Relaxed structures from a DFT study of W on In's site in InAl3As4 (P-43m)

They can include metastable forms and reference structures, such as a clean host or a free molecule. Learned potentials proposed many of the starting structures, and made any amorphous part.

A periodic cell (Al18As24In5W, net moment 1 μB), relaxed in HSE06:
48
Lattice="-5.7807 -5.7807 5.7807 -5.7807 5.7807 5.7807 -5.7807 0 -11.5614" pbc="T T T"
Al -8.647 0.02 -8.692
As -7.279 1.517 -7.287
Al -8.673 -2.898 -5.805
In -5.767 0.001 -5.788
Al -8.679 2.904 -5.787
As -10.123 -4.349 -4.372
As -7.287 -1.511 -4.298
As -10.043 1.498 -4.284
Al -11.563 -2.905 -2.92
Al -8.661 -0.007 -2.9
Al -2.867 -0.013 -2.877
Al -11.545 2.908 -2.923
As -7.298 -4.283 -1.534
As -10.049 -1.523 -1.527
As -4.276 -1.515 -1.517
As -13.052 1.522 -1.533
As -7.276 1.499 -1.51
As -10.045 4.276 -1.517
As -15.906 -1.426 -1.434
Al -8.664 -2.9 -0.01
In -11.556 -0.005 -0.029
In -5.767 -0.005 0.003
Al -8.663 2.89 -0.009
As -10.032 -4.283 1.512
As -13.05 -1.513 1.495
As -7.276 -1.52 1.504
As -10.052 1.499 1.49
As -4.278 1.522 1.513
As -7.281 4.279 1.495
Al -11.547 -2.895 2.887
Al -5.767 -2.904 2.897
Al -14.46 -0.013 2.854
Al -8.666 -0.007 2.879
Al -11.563 2.886 2.871
Al -5.785 2.909 2.903
As -4.253 -1.495 4.249
As -10.039 -1.514 4.274
As -7.286 1.498 4.264
As -7.207 -4.349 4.351
W -5.777 -5.776 5.774
Al -8.655 -2.899 5.786
In -11.557 0.001 5.762
In -5.771 -0.001 5.768
Al -8.65 2.903 5.77
As -7.206 4.353 7.199
As -7.292 -1.492 7.289
As -10.05 1.515 7.268
Al -8.681 0.02 8.67

A periodic cell (Al18As24In5W, net moment 3 μB), relaxed in HSE06:
48
Lattice="-5.7807 -5.7807 5.7807 -5.7807 5.7807 5.7807 -5.7807 0 -11.5614" pbc="T T T"
As -7.282 1.504 -7.29
Al -8.669 -2.913 -5.811
In -5.772 -0.003 -5.788
Al -8.654 2.914 -5.791
As -10.105 -4.363 -4.386
As -7.296 -1.51 -4.301
As -10.049 1.522 -4.3
Al -11.564 -2.93 -2.94
Al -14.414 0.022 -2.919
Al -8.671 0.004 -2.909
Al -2.884 -0.004 -2.875
Al -11.547 2.933 -2.931
As -7.289 -4.279 -1.526
As -10.051 -1.533 -1.544
As -4.291 -1.506 -1.514
As -15.812 -1.412 -1.489
As -13.035 1.525 -1.541
As -7.277 1.497 -1.509
As -10.04 4.287 -1.52
Al -8.663 -2.891 -0.009
In -11.544 -0.005 -0.041
In -5.779 -0.005 0.016
Al -8.664 2.892 -0.01
As -10.04 -4.279 1.504
As -13.034 -1.503 1.491
As -7.273 -1.53 1.522
As -1.517 -1.41 1.469
As -10.051 1.496 1.489
As -4.295 1.525 1.521
As -7.287 4.292 1.497
Al -11.544 -2.892 2.891
Al -5.766 -2.932 2.919
Al -14.445 -0.005 2.853
Al -8.656 0.004 2.887
Al -2.915 0.021 2.899
Al -11.567 2.888 2.867
Al -5.784 2.934 2.909
As -10.03 -1.513 4.277
As -4.274 -1.509 4.275
As -7.28 1.523 4.281
As -7.226 -4.363 4.367
Al -8.659 -2.912 5.792
In -11.553 -0.003 5.762
In -5.772 -0.001 5.768
Al -8.674 2.913 5.773
W -5.773 5.708 5.77
As -7.271 -1.503 7.265
As -10.047 1.502 7.271

A periodic cell (Al18As24In5W, charge +3), relaxed in DD-RSH-CAM with forces of up to 0.12 eV/Å left:
48
Lattice="-5.7807 -5.7807 5.7807 -5.7807 5.7807 5.7807 -5.7807 0 -11.5614" pbc="T T T"
Al -8.69 0.098 -8.646
As -7.299 1.531 -7.242
Al -8.634 -2.864 -5.857
W -11.565 -5.743 -5.773
In -5.791 -0.007 -5.736
Al -8.654 2.894 -5.692
As -10.168 -4.365 -4.38
As -7.307 -1.547 -4.269
As -10.048 1.482 -4.277
Al -11.634 -2.862 -2.859
Al -2.921 -0.064 -2.912
Al -8.659 -0.023 -2.886
Al -11.46 2.89 -2.879
Al -5.787 2.865 -2.877
As -7.299 -4.278 -1.543
As -10.027 -1.558 -1.535
As -4.314 -1.491 -1.501
As -13.033 1.536 -1.539
As -7.296 1.49 -1.502
As -10.055 4.303 -1.481
Al -8.67 -2.936 -0.001
In -11.514 -0.008 -0.044
In -5.822 -0.011 0.03
Al -8.668 2.875 -0.002
As -1.379 -1.373 1.38
As -10.043 -4.278 1.536
As -7.31 -1.553 1.528
As -13.02 -1.486 1.491
As -10.043 1.489 1.495
As -4.313 1.535 1.531
As -7.282 4.307 1.471
Al -5.709 -2.865 2.851
Al -14.417 -0.065 2.902
Al -8.682 -0.023 2.88
Al -11.556 2.863 2.868
Al -5.879 2.892 2.869
As -4.249 -1.488 4.245
As -10.031 -1.55 4.263
As -7.289 1.481 4.268
As -7.173 -4.372 4.384
In -11.543 -0.006 5.726
Al -8.684 2.889 5.686
In -5.774 0.008 5.772
Al -8.705 -2.864 5.855
As -10.04 1.529 7.244
As -7.304 -1.477 7.304
Al -8.647 0.094 8.638
As -10.193 -1.367 10.182

A periodic cell (Al18As24In5W, charge +2, net moment 1 μB), relaxed in DD-RSH-CAM:
48
Lattice="-5.7807 -5.7807 5.7807 -5.7807 5.7807 5.7807 -5.7807 0 -11.5614" pbc="T T T"
Al -8.661 0.067 -8.672
As -7.287 1.521 -7.258
As -10.169 4.352 -7.166
Al -8.64 -2.878 -5.853
W -11.557 -5.757 -5.783
In -5.771 -0.003 -5.754
Al -8.658 2.897 -5.725
As -10.148 -4.332 -4.399
As -7.301 -1.532 -4.292
As -10.039 1.486 -4.28
Al -11.606 -2.884 -2.882
Al -2.893 -0.051 -2.898
Al -8.654 -0.018 -2.894
Al -11.486 2.901 -2.902
Al -5.772 2.875 -2.88
As -7.303 -4.276 -1.555
As -10.033 -1.547 -1.539
As -4.301 -1.502 -1.513
As -13.034 1.526 -1.547
As -7.283 1.493 -1.508
As -10.048 4.291 -1.496
Al -8.664 -2.921 -0.009
In -11.524 -0.008 -0.044
In -5.797 -0.007 0.019
Al -8.663 2.881 -0.01
As -10.028 -4.277 1.532
As -13.023 -1.498 1.49
As -7.29 -1.544 1.515
As -10.044 1.494 1.487
As -4.297 1.53 1.527
As -7.279 4.296 1.473
Al -5.724 -2.888 2.859
Al -14.436 -0.052 2.875
Al -8.673 -0.019 2.871
Al -11.559 2.875 2.857
Al -5.845 2.903 2.88
As -4.245 -1.493 4.234
As -10.026 -1.534 4.268
As -7.288 1.486 4.259
As -7.18 -4.336 4.383
In -11.554 -0.004 5.726
Al -8.671 2.893 5.707
Al -8.687 -2.878 5.832
In -5.769 0.008 5.766
As -10.043 1.514 7.241
As -7.17 4.349 7.153
As -7.3 -1.483 7.301
Al -8.666 0.064 8.652

A periodic cell (Al18As24In5W, charge +1, net moment 2 μB), relaxed in DD-RSH-CAM:
48
Lattice="-5.7807 -5.7807 5.7807 -5.7807 5.7807 5.7807 -5.7807 0 -11.5614" pbc="T T T"
Al -8.665 0.044 -8.671
As -7.298 1.528 -7.265
Al -8.67 -2.889 -5.821
In -5.785 -0.002 -5.768
Al -8.68 2.91 -5.746
As -10.13 -4.342 -4.354
As -7.303 -1.527 -4.284
As -10.049 1.497 -4.274
Al -11.594 -2.891 -2.897
Al -8.666 -0.013 -2.891
Al -2.887 -0.025 -2.885
Al -11.522 2.911 -2.907
Al -5.775 2.878 -2.884
As -7.299 -4.283 -1.528
As -10.049 -1.536 -1.527
As -4.292 -1.505 -1.512
As -13.05 1.53 -1.533
As -7.287 1.495 -1.504
As -10.051 4.285 -1.499
As -15.912 -1.416 -1.427
Al -8.669 -2.91 -0.003
In -11.547 -0.003 -0.029
In -5.786 -0.003 0.018
Al -8.669 2.885 -0.003
As -1.435 -1.421 1.427
As -10.041 -4.282 1.52
As -13.044 -1.502 1.503
As -7.288 -1.532 1.518
As -10.052 1.496 1.498
As -4.291 1.53 1.528
As -7.286 4.289 1.491
Al -5.748 -2.891 2.889
Al -14.452 -0.026 2.877
Al -8.673 -0.013 2.884
Al -11.566 2.877 2.876
Al -5.819 2.913 2.9
As -10.034 -1.53 4.275
As -4.258 -1.489 4.255
As -7.29 1.497 4.268
As -7.211 -4.343 4.351
Al -8.661 2.906 5.742
W -5.784 -5.767 5.784
Al -8.668 -2.89 5.816
In -11.55 -0.002 5.757
In -5.777 0.006 5.776
As -7.299 -1.484 7.299
As -10.044 1.526 7.263
Al -8.676 0.044 8.666

A periodic cell (Al18As24In5W, charge -1), relaxed in DD-RSH-CAM:
48
Lattice="-5.7807 -5.7807 5.7807 -5.7807 5.7807 5.7807 -5.7807 0 -11.5614" pbc="T T T"
As -7.304 1.515 -7.294
Al -8.709 -2.921 -5.788
In -5.792 -0.008 -5.806
Al -8.709 2.906 -5.806
As -10.154 -4.376 -4.384
As -7.305 -1.519 -4.297
As -10.066 1.499 -4.283
Al -11.562 -2.927 -2.937
Al -5.801 -2.9 -2.899
Al -8.686 -0.013 -2.904
Al -2.876 0.006 -2.87
Al -11.589 2.909 -2.929
Al -5.783 2.881 -2.9
As -7.31 -4.295 -1.519
As -10.074 -1.528 -1.524
As -4.281 -1.527 -1.524
As -13.075 1.511 -1.528
As -7.294 1.492 -1.514
As -10.057 4.263 -1.524
Al -8.681 -2.901 -0.008
In -11.584 -0.012 -0.019
In -5.772 -0.012 -0.003
Al -8.68 2.887 -0.007
As -1.439 -1.419 1.414
As -10.057 -4.295 1.499
As -13.079 -1.523 1.505
As -7.287 -1.523 1.503
As -10.068 1.493 1.498
As -4.288 1.511 1.513
As -7.304 4.267 1.506
Al -5.803 -2.926 2.917
Al -14.488 0.005 2.85
Al -8.678 -0.013 2.887
Al -2.881 -0.012 2.868
Al -5.775 2.91 2.913
As -10.056 -1.522 4.278
As -4.277 -1.511 4.257
As -7.299 1.5 4.267
As -7.211 -4.376 4.365
Al -8.653 -2.923 5.771
In -11.568 -0.007 5.782
In -5.789 -0.011 5.769
Al -8.656 2.904 5.792
W -5.793 5.767 5.774
As -7.303 -1.508 7.284
As -10.061 1.514 7.279
Al -8.7 -0.011 8.677
As -10.145 -1.416 10.132

A periodic cell (Al18As24In5W, charge -3, net moment 4 μB), relaxed in DD-RSH-CAM:
48
Lattice="-5.7807 -5.7807 5.7807 -5.7807 5.7807 5.7807 -5.7807 0 -11.5614" pbc="T T T"
As -7.25 1.472 -7.353
As -9.969 -1.465 -7.29
In -5.758 -0.007 -5.832
Al -8.639 2.798 -5.797
Al -8.658 -2.853 -5.737
As -10.09 -4.28 -4.333
As -10.074 1.467 -4.296
As -7.247 -1.458 -4.245
As -13.21 -1.38 -4.13
Al -11.597 -2.862 -3.004
Al -11.583 2.983 -3.027
Al -8.682 0.021 -2.876
Al -2.924 0.034 -2.901
As -10.026 4.269 -1.557
As -7.312 -4.247 -1.504
As -10.073 -1.512 -1.536
As -4.273 -1.505 -1.533
As -7.266 1.512 -1.503
As -13.052 1.627 -1.529
In -11.581 0.036 -0.075
Al -8.637 -2.79 0.032
In -5.843 -0.091 0.033
Al -8.648 2.919 -0.01
As -10.066 -4.247 1.448
As -4.285 1.461 1.447
As -13.075 -1.49 1.465
As -10.059 1.513 1.473
As -7.264 4.301 1.521
As -7.199 -1.625 1.626
Al -8.653 -0.05 2.812
Al -2.8 -0.044 2.755
Al -14.475 0.054 2.838
Al -11.559 -2.869 2.872
Al -5.785 2.794 2.867
Al -11.553 2.889 2.892
Al -5.371 -3.461 3.425
As -7.305 1.45 4.248
As -7.48 -4.277 4.343
As -10.083 -1.47 4.271
As -4.322 4.044 4.32
Al -8.528 3.006 5.741
Al -8.674 -2.806 5.85
In -5.843 -0.108 5.797
In -11.544 0.066 5.792
As -7.029 4.515 7.016
As -9.97 1.605 7.172
Al -9.199 0.335 9.144
W -11.274 0.265 11.11

A periodic cell (Al18As24In5W, charge -1, net moment 2 μB), relaxed in DD-RSH-CAM:
48
Lattice="-5.7807 -5.7807 5.7807 -5.7807 5.7807 5.7807 -5.7807 0 -11.5614" pbc="T T T"
As -7.284 1.515 -7.295
Al -8.691 -2.922 -5.79
In -5.772 0.009 -5.792
Al -8.679 2.915 -5.807
W -11.558 5.726 -5.781
As -10.12 -4.377 -4.388
As -7.299 -1.501 -4.301
As -10.053 1.52 -4.284
Al -11.549 -2.937 -2.95
Al -5.797 -2.877 -2.901
Al -14.446 0.013 -2.891
Al -8.672 0.009 -2.902
Al -2.874 0.007 -2.853
Al -11.579 2.929 -2.93
As -7.304 -4.274 -1.524
As -10.059 -1.522 -1.535
As -4.284 -1.515 -1.505
As -15.852 -1.4 -1.463
As -13.05 1.52 -1.525
As -7.281 1.512 -1.507
As -10.049 4.278 -1.523
Al -8.667 -2.875 -0.003
In -11.555 -0.002 -0.023
In -5.777 0.001 0.015
Al -8.67 2.903 -0.003
As -10.035 -4.272 1.514
As -13.053 -1.513 1.499
As -7.273 -1.519 1.527
As -1.486 -1.401 1.454
As -10.057 1.512 1.503
As -4.29 1.525 1.524
As -7.294 4.281 1.516
Al -14.468 0.004 2.847
Al -11.544 -2.879 2.893
Al -5.789 -2.94 2.943
Al -8.665 0.007 2.894
Al -2.892 0.011 2.882
Al -5.769 2.929 2.928
As -10.038 -1.504 4.29
As -4.269 -1.505 4.269
As -7.294 1.521 4.285
As -7.214 -4.38 4.382
Al -8.647 -2.923 5.781
In -11.567 0.005 5.78
In -5.778 -0.007 5.775
Al -8.666 2.916 5.809
As -7.287 -1.503 7.283
As -10.061 1.508 7.289

A periodic cell (Al18As24In5W, charge -1, net moment 4 μB), relaxed in DD-RSH-CAM:
48
Lattice="-5.7807 -5.7807 5.7807 -5.7807 5.7807 5.7807 -5.7807 0 -11.5614" pbc="T T T"
As -7.315 1.523 -7.283
Al -8.698 -2.95 -5.779
In -5.801 0.003 -5.805
Al -8.696 2.953 -5.804
W -11.558 5.779 -5.78
As -10.06 -4.379 -4.284
As -7.306 -1.515 -4.299
As -10.059 1.536 -4.289
Al -11.549 -2.948 -2.925
Al -5.796 -2.882 -2.89
Al -14.424 -0.004 -2.916
Al -8.676 0.012 -2.912
Al -2.906 0.003 -2.91
Al -11.577 2.947 -2.924
As -7.27 -4.273 -1.479
As -10.057 -1.514 -1.535
As -4.282 -1.502 -1.516
As -13.047 1.512 -1.531
As -7.282 1.508 -1.514
As -10.047 4.275 -1.506
Al -8.669 -2.872 -0.001
In -11.554 -0.001 -0.02
In -5.78 -0.002 0.011
Al -8.671 2.888 -0.003
As -10.071 -4.273 1.476
As -13.056 -1.497 1.508
As -7.277 -1.513 1.529
As -1.497 -1.395 1.495
As -10.059 1.509 1.511
As -4.293 1.514 1.526
As -7.293 4.277 1.498
Al -5.789 -2.953 2.919
Al -11.547 -2.883 2.883
Al -14.433 0.004 2.905
Al -8.662 0.011 2.904
Al -2.916 -0.005 2.909
Al -5.767 2.948 2.917
As -7.276 -4.387 4.282
As -10.031 -1.52 4.289
As -4.291 -1.534 4.287
As -7.283 1.536 4.282
Al -8.639 -2.951 5.773
In -11.537 -0.002 5.793
In -5.778 0 5.775
Al -8.645 2.95 5.799
As -7.266 -1.529 7.267
As -10.026 1.518 7.275
As -10.066 -1.392 10.059

A periodic cell (Al18As24In5W, charge -2, net moment 1 μB), relaxed in DD-RSH-CAM:
48
Lattice="-5.7807 -5.7807 5.7807 -5.7807 5.7807 5.7807 -5.7807 0 -11.5614" pbc="T T T"
As -7.329 1.492 -7.247
Al -9.586 -3.81 -6.469
W -11.378 -5.603 -5.87
In -11.503 -0.048 -5.818
Al -8.733 2.889 -5.774
In -5.895 -0.066 -5.662
As -7.469 -1.639 -4.343
As -10.078 1.497 -4.253
As -10.09 -4.326 -4.126
Al -5.88 -2.792 -2.911
Al -8.621 -0.042 -2.921
Al -2.89 0.016 -2.855
Al -11.613 2.946 -2.941
Al -11.601 -2.916 -2.844
As -13.089 1.507 -1.575
As -7.294 -4.275 -1.48
As -10.1 -1.473 -1.495
As -4.286 -1.509 -1.503
As -15.846 -1.411 -1.488
As -7.315 1.532 -1.504
As -10.116 4.26 -1.443
Al -8.724 -2.883 -0.016
In -11.622 0.044 0
In -5.778 0.036 -0.018
Al -8.705 2.888 0.03
As -1.363 -1.334 1.344
As -7.34 -1.46 1.444
As -10.071 -4.284 1.512
As -13.102 -1.5 1.515
As -10.114 1.534 1.545
As -4.27 1.526 1.515
As -7.293 4.282 1.518
Al -5.829 -2.847 2.829
Al -2.842 -0.025 2.835
Al -11.576 -2.881 2.884
Al -8.693 0.025 2.889
Al -5.775 2.907 2.933
Al -14.486 -0.039 2.971
As -4.267 -1.532 4.18
As -7.191 -4.303 4.274
As -10.05 -1.514 4.274
As -7.283 1.498 4.298
Al -8.645 -2.938 5.746
In -11.541 0.016 5.801
Al -8.625 2.95 5.8
As -7.252 -1.558 7.222
As -10.021 1.536 7.286
Al -8.621 -0.046 8.612

A periodic cell (Al18As24In5W, charge -2, net moment 3 μB), relaxed in DD-RSH-CAM:
48
Lattice="-5.7807 -5.7807 5.7807 -5.7807 5.7807 5.7807 -5.7807 0 -11.5614" pbc="T T T"
As -7.342 1.501 -7.249
Al -9.447 -3.662 -6.382
W -11.318 -5.503 -5.808
In -11.535 -0.033 -5.791
Al -8.763 2.918 -5.798
In -5.91 -0.058 -5.675
As -7.469 -1.642 -4.36
As -10.074 1.504 -4.258
As -9.998 -4.269 -4.036
Al -11.612 2.959 -2.957
Al -5.88 -2.795 -2.915
Al -8.624 -0.045 -2.932
Al -2.922 -0.006 -2.911
Al -5.802 2.892 -2.906
Al -11.606 -2.91 -2.833
As -13.065 1.483 -1.596
As -7.266 -4.277 -1.465
As -10.099 -1.463 -1.492
As -4.287 -1.515 -1.509
As -7.317 1.518 -1.51
As -10.131 4.254 -1.445
Al -8.713 -2.879 -0.024
In -11.615 0.039 0.017
In -5.79 0.011 -0.017
Al -8.712 2.875 0.012
As -1.359 -1.318 1.346
As -10.087 -4.276 1.481
As -13.117 -1.5 1.515
As -7.327 -1.49 1.47
As -10.108 1.532 1.546
As -4.275 1.513 1.49
As -7.298 4.264 1.492
Al -2.844 -0.015 2.828
Al -5.825 -2.904 2.861
Al -8.691 0.012 2.885
Al -5.787 2.891 2.902
Al -14.466 -0.049 3.008
As -7.23 -4.391 4.23
As -4.299 -1.497 4.177
As -10.049 -1.528 4.265
As -7.293 1.497 4.29
Al -8.634 -2.974 5.711
In -11.523 0.004 5.806
Al -8.612 2.963 5.801
As -7.281 -1.573 7.229
As -10.008 1.53 7.279
Al -8.665 -0.059 8.64
As -10.157 -1.422 10.068

A periodic cell (Al18As24In5W, net moment 1 μB), relaxed in DD-RSH-CAM:
48
Lattice="-5.7807 -5.7807 5.7807 -5.7807 5.7807 5.7807 -5.7807 0 -11.5614" pbc="T T T"
Al -8.645 0.019 -8.693
As -7.28 1.517 -7.287
Al -8.674 -2.898 -5.804
In -5.766 0.001 -5.788
Al -8.68 2.905 -5.789
As -10.127 -4.351 -4.377
As -7.287 -1.512 -4.297
As -10.042 1.499 -4.284
Al -11.564 -2.907 -2.923
Al -8.662 -0.008 -2.901
Al -2.865 -0.011 -2.874
Al -11.544 2.91 -2.925
As -7.3 -4.283 -1.536
As -10.049 -1.527 -1.531
As -4.274 -1.516 -1.518
As -13.054 1.526 -1.536
As -7.276 1.498 -1.51
As -10.043 4.275 -1.518
As -15.908 -1.423 -1.431
Al -8.664 -2.9 -0.01
In -11.557 -0.005 -0.032
In -5.766 -0.005 0.006
Al -8.663 2.89 -0.009
As -10.03 -4.283 1.514
As -13.051 -1.513 1.495
As -7.277 -1.523 1.507
As -10.052 1.499 1.49
As -4.276 1.525 1.516
As -7.282 4.279 1.496
Al -11.548 -2.895 2.887
Al -5.766 -2.907 2.9
Al -14.463 -0.012 2.852
Al -8.666 -0.008 2.879
Al -11.563 2.886 2.871
Al -5.786 2.911 2.905
As -4.252 -1.496 4.247
As -10.039 -1.515 4.274
As -7.286 1.499 4.264
As -7.203 -4.351 4.357
Al -8.654 -2.899 5.784
In -11.558 0.001 5.762
In -5.771 -0.002 5.768
Al -8.649 2.903 5.772
As -7.204 4.356 7.195
As -7.294 -1.492 7.29
As -10.049 1.515 7.268
Al -8.683 0.018 8.672
W -11.557 0.003 11.554

A periodic cell (Al18As24In5W, net moment 3 μB), relaxed in DD-RSH-CAM:
48
Lattice="-5.7807 -5.7807 5.7807 -5.7807 5.7807 5.7807 -5.7807 0 -11.5614" pbc="T T T"
As -7.283 1.506 -7.291
Al -8.67 -2.914 -5.81
In -5.771 -0.003 -5.788
Al -8.654 2.915 -5.792
As -10.108 -4.364 -4.387
As -7.299 -1.513 -4.299
As -10.048 1.526 -4.299
Al -11.563 -2.931 -2.941
Al -14.412 0.023 -2.922
Al -8.672 0.004 -2.909
Al -2.882 -0.003 -2.873
Al -11.548 2.936 -2.932
As -7.292 -4.277 -1.529
As -10.049 -1.536 -1.547
As -4.289 -1.508 -1.517
As -15.807 -1.412 -1.495
As -13.037 1.528 -1.543
As -7.278 1.498 -1.511
As -10.038 4.286 -1.522
Al -8.663 -2.892 -0.009
In -11.545 -0.006 -0.043
In -5.778 -0.006 0.017
Al -8.663 2.892 -0.01
As -10.038 -4.277 1.507
As -13.036 -1.504 1.494
As -7.275 -1.533 1.525
As -1.522 -1.41 1.474
As -10.049 1.498 1.491
As -4.293 1.528 1.524
As -7.289 4.29 1.499
Al -11.544 -2.892 2.891
Al -5.766 -2.933 2.92
Al -14.447 -0.004 2.851
Al -8.656 0.004 2.887
Al -2.917 0.022 2.902
Al -11.567 2.888 2.867
Al -5.783 2.937 2.91
As -10.027 -1.515 4.275
As -4.273 -1.51 4.273
As -7.282 1.526 4.279
As -7.223 -4.364 4.369
Al -8.658 -2.912 5.792
In -11.553 -0.003 5.761
In -5.772 -0.001 5.768
Al -8.674 2.915 5.774
W -5.773 5.7 5.77
As -7.272 -1.505 7.267
As -10.046 1.505 7.272
